Simulation summary

crystal  case  method  remark  result
amorphous SiO₂ with 4.1 OH per 100 Å² of surface  tricarbonyl(trimethylenemethane)ruthenium adsorbed on a full inhibitor layer of pivalic acid (bound by tBuCOOH + OH* → C5H9O2* + H2O; 2.8 per nm²), 1.45 nm² cell  transition-state theory on rev-vdW-DF2//r2SCAN+rVV10  not checked against measurements; one patch of a glass that a learned potential made; the slab has a lower form; with estimated vibrations  log10 of the first-order rate constant for molecular desorption in s⁻¹ at 150 °C 12.3
clean TiN (100) facet  tricarbonyl(1,3-cyclohexadiene)ruthenium adsorbed on a full inhibitor layer of butylphosphonic acid (bound by BuPO3H2 → PC4H10O3* + ½ H2; 5.6 per nm²), less one molecule per cell,, 1.78 nm² cell  transition-state theory on optB88-vdW//r2SCAN+rVV10  not checked against measurements; with estimated vibrations  log10 of the first-order rate constant for molecular desorption in s⁻¹ at 150 °C 10.3; log10 of the first-order rate constant for molecular desorption in s⁻¹ at 250 °C 11.8; log10 of the first-order rate constant for molecular desorption in s⁻¹ at 350 °C 12.8
amorphous Al2O3 with 7.2 OH per nm²  MoCl5 adsorbed on a full inhibitor layer of CF3COOH (bound by CF3COOH + OH* → C2O2F3* + H2O; 3.6 per nm²), 1.11 nm² cell  transition-state theory on optB88-vdW//r2SCAN+rVV10  not checked against measurements; one patch of a glass that a learned potential made; the slab has a lower form; with estimated vibrations  log10 of the first-order rate constant for molecular desorption in s⁻¹ at 250 °C 11.1; log10 of the first-order rate constant for molecular desorption in s⁻¹ at 400 °C 13.0
clean Ru(0001)  inhibitor layer of pyridine (bound by pyridine → pyridine*), 1.57 nm² cell, 0.6 molecules per nm²  transition-state theory on optB88-vdW//r2SCAN+rVV10  r2SCAN+rVV10 missed its lab check on layers' densities and losses  log10 of the first-order rate constant for molecular desorption in s⁻¹ at 150 °C -8.4; log10 of the first-order rate constant for molecular desorption in s⁻¹ at 250 °C -3.3; log10 of the first-order rate constant for molecular desorption in s⁻¹ at 350 °C 0.0; log10 of the first-order rate constant for molecular desorption in s⁻¹ at 450 °C 2.5
H-passivated Si(100)-2×1 with each dimer atom bonded to one H  PCl3 adsorbed, 1.18 nm² cell  transition-state theory on HSE06-D3(BJ)//r2SCAN+rVV10  not checked against measurements  log10 of the first-order rate constant for molecular desorption in s⁻¹ at 150 °C 11.6; log10 of the first-order rate constant for molecular desorption in s⁻¹ at 250 °C 12.4; log10 of the first-order rate constant for molecular desorption in s⁻¹ at 350 °C 12.9
clean Cu(111)  TaCl5 adsorbed on a full inhibitor layer of butanethiol (bound by BuSH → C4H9S* + ½ H2; 6.1 per nm²), 1.48 nm² cell  transition-state theory on optB88-vdW//r2SCAN+rVV10  not checked against measurements; with estimated vibrations  log10 of the first-order rate constant for molecular desorption in s⁻¹ at 250 °C 11.7; log10 of the first-order rate constant for molecular desorption in s⁻¹ at 400 °C 12.8
amorphous TiO₂ with 4.1 OH per 100 Å² of surface  H2 adsorbed on a full inhibitor layer of ethanol (bound by EtOH + OH* → C2H5O* + H2O; 4.1 per nm²), 1.46 nm² cell  transition-state theory on rev-vdW-DF2//r2SCAN+rVV10  r2SCAN+rVV10 missed its lab check on layers' densities and losses; one patch of a glass that a learned potential made  log10 of the first-order rate constant for molecular desorption in s⁻¹ at 150 °C 12.8; log10 of the first-order rate constant for molecular desorption in s⁻¹ at 250 °C 12.8; log10 of the first-order rate constant for molecular desorption in s⁻¹ at 350 °C 12.8; log10 of the first-order rate constant for molecular desorption in s⁻¹ at 450 °C 12.7
a-Si₂N₂O with NH₂, OH and NH surface densities of 1.7, 3.4 and 3.4 nm⁻²  MoCl5 adsorbed on a full inhibitor layer of (dimethylamino)trimethylsilane (bound by SiMe3(NMe2) + H* → SiC3H9* + C2H7N; 2.5 per nm²), 1.18 nm² cell  transition-state theory on optB88-vdW//r2SCAN+rVV10  not checked against measurements; one patch of a glass that a learned potential made; the slab has a lower form; with estimated vibrations  log10 of the first-order rate constant for molecular desorption in s⁻¹ at 250 °C 10.7; log10 of the first-order rate constant for molecular desorption in s⁻¹ at 400 °C 12.0; log10 of the first-order rate constant for molecular desorption in s⁻¹ at 550 °C 12.8
amorphous HfO₂ with 6.7 OH per 100 Å² of surface  methoxo(methyl)bis(methylcyclopentadienyl)hafnium adsorbed on a full inhibitor layer of bis(dimethylamino)dimethylsilane (bound by SiMe2(NMe2)2 + H* → SiC4H12N* + C2H7N; 1.7 per nm²), 1.19 nm² cell  transition-state theory on ωB97M-V//r2SCAN+rVV10  not checked against measurements; one patch of a glass that a learned potential made; with estimated vibrations  log10 of the first-order rate constant for molecular desorption in s⁻¹ at 150 °C 9.9; log10 of the first-order rate constant for molecular desorption in s⁻¹ at 250 °C 11.6; log10 of the first-order rate constant for molecular desorption in s⁻¹ at 350 °C 12.7
clean W(110)  bis(ethylbenzene)molybdenum adsorbed on a full inhibitor layer of butanal (bound by butanal → C4H7O* + ½ H2; 4.0 per nm²), 1.48 nm² cell  transition-state theory on rev-vdW-DF2//r2SCAN+rVV10  not checked against measurements; with estimated vibrations  log10 of the first-order rate constant for molecular desorption in s⁻¹ at 150 °C 11.8
a-Si₃N₄ with 4.3 NH₂/nm² and 4.3 NH/nm²  MoO2Cl2 adsorbed on a full inhibitor layer of benzotriazole (bound by benzotriazole + NH2* → C6H4N3* + NH3; 3.4 per nm²), 1.16 nm² cell  transition-state theory on rev-vdW-DF2//r2SCAN+rVV10  not checked against measurements; one patch of a glass that a learned potential made; the slab has a lower form; with estimated vibrations  log10 of the first-order rate constant for molecular desorption in s⁻¹ at 250 °C 12.1
clean Mo(110)  triethylaluminium adsorbed on a full inhibitor layer of butanethiol (bound by BuSH → C4H9S* + ½ H2; 5.9 per nm²), less one molecule per cell,, 1.54 nm² cell  transition-state theory on optB88-vdW//r2SCAN+rVV10  not checked against measurements; with estimated vibrations  log10 of the first-order rate constant for molecular desorption in s⁻¹ at 150 °C 9.4; log10 of the first-order rate constant for molecular desorption in s⁻¹ at 250 °C 11.0; log10 of the first-order rate constant for molecular desorption in s⁻¹ at 350 °C 12.0